[r2SCAN+rVV10 and r2SCAN] orthorhombic BPS4 [I222]: Fröhlich α (electrons) = 0.612, electron polaron binding energy Ep = 44 meV, electron polaron effective mass = 1.1 m0, hole–LO-phonon Fröhlich coupling αh = 0.678, Eb (hole polaron) = 48 meV, polaron-renormalized hole effective mass = 1.8 m0
[HSE06+SOC] monoclinic ZnSiAsP [Cc], p-type transport: (S²σ/τ)_max at T = 300 K = 12 ×10¹⁰ W/(m K² s), (S²σ/τ)_max at T = 600 K = 41 ×10¹⁰ W/(m K² s), (S²σ/τ)_max at T = 900 K = 75 ×10¹⁰ W/(m K² s)
[r2SCAN] hexagonal Pr4NS3Cl3 [P63mc], T = 300 K: 50% quantile of the κL-weighted phonon frequency distribution for a 100 nm grain size = 84 cm⁻¹, 90% quantile of the κL-weighted phonon frequency distribution for a 100 nm grain size = 254 cm⁻¹
[r2SCAN] tetragonal GaO [P41212], T = 300 K: phonon frequency below which 50% of the heat is carried = 50 cm⁻¹, phonon frequency below which 90% of the heat is carried = 143 cm⁻¹
[r2SCAN] PdGeS [Pca21]: root mean square displacement (RMSD) of S along the crystallographic a axis at 298 K = 0.070 angstrom, rms displacement u_rms of S along [010] at T = 298 K = 0.072 angstrom, rms vibrational amplitude of sulfur in the c direction at 298 K = 0.071 angstrom
[r2SCAN] monoclinic SrLaMgRuO6 [Pc], T = 300 K: phonon thermal conductivity in the a direction inside one 100 nm grain = 2.4 W/(m K), grain-interior phonon thermal conductivity parallel to b at 100 nm grain size = 2.2 W/(m K), intragrain lattice thermal conductivity along c for a grain size of 100 nm = 2.4 W/(m K)
[r2SCAN] YMgInS4 [Imma]: root mean square displacement (RMSD) of Y along the crystallographic a axis at 298 K = 0.105 angstrom, rms displacement u_rms of Y along [010] at T = 298 K = 0.094 angstrom, rms vibrational amplitude of yttrium in the c direction at 298 K = 0.104 angstrom, root mean square displacement (RMSD) of Mg along the crystallographic a axis at 298 K = 0.111 angstrom, rms displacement u_rms of Mg along [010] at T = 298 K = 0.123 angstrom, rms vibrational amplitude of magnesium in the c direction at 298 K = 0.116 angstrom
[r2SCAN+U] monoclinic VP2O7 [P21], T = 300 K: median mean free path (MFP) of heat-conducting phonons = 10 nm, median group speed of heat-conducting phonon modes = 3.0 km s⁻¹, median lifetime of heat-carrying phonons = 3.4 ps
[r2SCAN+SOC] trigonal Ge2Sb2S5 [P-3m1], electron carriers (remark: The undoped crystal's own electrons and holes change the coefficient by 10 μV/K or more up to 10²⁰ per cm³ at 300 K, up to 10²⁰ at 600 K and up to 10²¹ at 900 K, and the second set's often at heavier doping and lower temperature too. Those values hang on the overlap, and on giving electrons and holes the same relaxation time. r2SCAN can close a real gap. HSE06 gives these bands a gap of 0.07 eV): Seebeck coefficient α for a doping density of 1e+18/cm³ at 600 K = -46 uV/K, Seebeck coefficient α for a doping density of 1e+19/cm³ at 600 K = -48 uV/K, Seebeck coefficient α for a doping density of 1e+20/cm³ at 600 K = -64 uV/K, Seebeck coefficient α for a doping density of 1e+21/cm³ at 600 K = -65 uV/K
[r2SCAN+U] triclinic NiSbF5 [P-1]: maximum phonon frequency = 562 cm⁻¹, frequency of the highest longitudinal optical (LO) mode at the Γ point = 562 cm⁻¹, mean vibrational frequency = 260 cm⁻¹, θD (from mean phonon frequency) = 500 K, largest gap in the vibrational density of states (VDOS) = 0 cm⁻¹, ZPE = 48.4 meV atom⁻¹
[HSE06+SOC] orthorhombic Y2BeO4 [Pnma], electron carriers: Seebeck coefficient α for a doping density of 1e+18/cm³ at 900 K = -556 uV/K, Seebeck coefficient α for a doping density of 1e+19/cm³ at 900 K = -359 uV/K, Seebeck coefficient α for a doping density of 1e+20/cm³ at 900 K = -174 uV/K
[HSE06+SOC] orthorhombic K2NiAs2 [Cmcm], electron carriers: peak thermoelectric power factor per relaxation time at 300 K for a thermopower magnitude of 100 μV/K or more = 14 ×10¹⁰ W/(m K² s), peak thermoelectric power factor per relaxation time at 600 K for a thermopower magnitude of 100 μV/K or more = 37 ×10¹⁰ W/(m K² s)
[r2SCAN] orthorhombic SmBS3 [Pna21]: refractive index for light polarized along the a axis = 2.431, refractive index for light polarized along the b axis = 2.527, index of refraction for c-polarized light = 2.523
[HSE06+SOC] trigonal BiI3 [P-31m]: undoped Seebeck coefficient at 900 K in the density-of-states scattering model = -841 uV/K
[r2SCAN+rVV10] orthorhombic YMgScSe4 [Imma]: formation energy = -1.90 eV/atom
[r2SCAN+U] trigonal Cr2UO6 [P-31m]: first-neighbor distance r(Cr–O) = 1.97 angstrom, first-neighbor distance r(U–O) = 2.10 angstrom